According to PET-MAD-S 1.6 (machine-learned potential), TaNbAs$_2$ (Pc) has a volume per atom of 17.5 Å^3/atom.